Calculated properties

CrCs2ClBr5 (I4mm, tetragonal) by LAK -> electronic DOS in a window of about ±0.2 eV centered on the Fermi energy 0.812 states/eV per atom, spin polarization near the Fermi level 69.54 %, highest spin moment of any atom 2.900 μB
ordered GeS1.5Te0.5, freestanding sheet, in-plane ε_xx = ε_yy = +1.6% by LDA -> electronic DOS in a window of about ±0.2 eV centered on the Fermi energy 0.243 states/eV per atom
AuBaGe3 (I4mm, tetragonal) by HSE06 -> electronic DOS in a window of about ±0.2 eV centered on the Fermi energy 0.192 states/eV per atom
Ga5NAs3Bi (R3m) by PBEsol -> electronic DOS in a window of about ±0.2 eV centered on the Fermi energy 0.111 states/eV per atom